Within r2SCAN, Zn6CuZr2 (P6/mmm) (on the lattice of Zr2AgZn6) is found to have a density of states within about 0.2 eV of the Fermi level of 0.585 states/eV per atom.
Within PBEsol+SOC, Ag2Ti (Cmcm) (remark: not the ground state) is found to have a density of states within about 0.2 eV of the Fermi level of 0.522 states/eV per atom, a largest spin moment on one atom of 0.495 μB and a largest orbital moment on one atom, in size of 0.004 μB.
HfMoTi2N4 (Pmmm) (on the lattice of HfZrTi2N4) was studied in BLYP, where its density of states within about 0.2 eV of the Fermi level equals 0.492 states/eV per atom.
CuAg2SbS4 (I-42m) was studied in MS-B86bl, where its density of states within about 0.2 eV of the Fermi level equals 0.074 states/eV per atom.
MgZrIrCo (F-43m) was studied in PBEsol, where its density of states within about 0.2 eV of the Fermi level equals 0.348 states/eV per atom and its mean Fermi velocity equals 3.377 10⁵ m/s.
Within PBEsol, Al2AgNiRu (I4mm) (+1.5% biaxial strain in the (001) plane) is found to have a density of states within about 0.2 eV of the Fermi level of 0.416 states/eV per atom, a Drude plasma energy (mean over directions) of 4.923 eV, a Drude plasma energy (in the basal plane) of 5.130 eV, a Drude plasma energy (along c) of 4.480 eV, a resistivity times mean free path, ρλ (mean over directions) of 11.70 10⁻¹⁶ Ω m² and a resistivity times mean free path, ρλ (in the basal plane) of 10.38 10⁻¹⁶ Ω m².
Ti2S2SeTe (P3m1) was studied in HSE06, where its density of states within about 0.2 eV of the Fermi level equals 0.281 states/eV per atom.
Within WC, GaAuZr (P63mc) is found to have a density of states within about 0.2 eV of the Fermi level of 0.309 states/eV per atom.
Within r2SCAN+rVV10, TaNb2Ru (F-43m) (on the lattice of TaV2Ru) is found to have a density of states within about 0.2 eV of the Fermi level of 0.489 states/eV per atom, a mean Fermi velocity of 5.895 10⁵ m/s, a Drude plasma energy (mean over directions) of 6.565 eV and a resistivity times mean free path, ρλ (mean over directions) of 8.658 10⁻¹⁶ Ω m².
Within r2SCAN, W4Si3Ge (C2/m) is found to have a density of states within about 0.2 eV of the Fermi level of 0.539 states/eV per atom.
CaNiPd (Imma) was studied in PBEsol, where its density of states within about 0.2 eV of the Fermi level equals 0.750 states/eV per atom, its shear modulus (Hill average) equals 46.65 GPa, its Young's modulus (Hill average) equals 122.3 GPa, its Drude plasma energy (mean over directions) equals 3.433 eV, its resistivity times mean free path, ρλ (mean over directions) equals 12.85 10⁻¹⁶ Ω m² and its Poisson's ratio (Hill average) equals 0.310.
MoW2Nb2C5 (P3m1) was studied in PBEsol, where its density of states within about 0.2 eV of the Fermi level equals 0.421 states/eV per atom, its shear modulus (Hill average) equals 195.5 GPa, its Young's modulus (Hill average) equals 493.9 GPa, its elastic constant C11 equals 587.1 GPa, its elastic constant C12 equals 234.4 GPa and its elastic constant C13 equals 162.4 GPa.